Calculated properties

Formula  Space group  Method  Result
Al10CaNi2  Cmcm, no. 63  r2SCAN meta-GGA  average volume of calcium atoms by Bader partitioning 13.2 Å^3; average volume of nickel atoms by Bader partitioning 22.5 Å^3; average volume of aluminum atoms by Bader partitioning 14.5 Å^3
CaPuTe2  P-3m1, no. 164  r2SCAN+rVV10  average volume of calcium atoms by Bader partitioning 14.7 Å^3; average volume of plutonium atoms by Bader partitioning 24.2 Å^3; average volume of tellurium atoms by Bader partitioning 44.0 Å^3
ordered Ta2.2Nb0.8B4  Immm, no. 71  r2SCAN meta-GGA  average volume of tantalum atoms by Bader partitioning 12.7 Å^3; average volume of niobium atoms by Bader partitioning 11.3 Å^3; average volume of boron atoms by Bader partitioning 8.9 Å^3
GaMnPtV  F-43m, no. 216  r2SCAN meta-GGA  average volume of vanadium atoms by Bader partitioning 11.3 Å^3; average volume of manganese atoms by Bader partitioning 11.5 Å^3; average volume of platinum atoms by Bader partitioning 21.6 Å^3; average volume of gallium atoms by Bader partitioning 13.1 Å^3
ClFeO3Sr2  P4/nmm, no. 129  r2SCAN+U  average volume of strontium atoms by Bader partitioning 16.5 Å^3; average volume of iron atoms by Bader partitioning 8.1 Å^3; average volume of oxygen atoms by Bader partitioning 14.1 Å^3; average volume of chlorine atoms by Bader partitioning 27.7 Å^3
Hf3N2  P-3m1, no. 164  r2SCAN meta-GGA  average volume of hafnium atoms by Bader partitioning 15.1 Å^3; average volume of nitrogen atoms by Bader partitioning 11.9 Å^3
LaPdSn3  Cmmm, no. 65  r2SCAN meta-GGA  average volume of lanthanum atoms by Bader partitioning 24.6 Å^3; average volume of palladium atoms by Bader partitioning 22.5 Å^3; average volume of tin atoms by Bader partitioning 27.6 Å^3
SrCa5Ga6  Cmmm  r2SCAN meta-GGA  average volume of strontium atoms by Bader partitioning 20.1 Å^3; average volume of calcium atoms by Bader partitioning 15.0 Å^3; average volume of gallium atoms by Bader partitioning 34.3 Å^3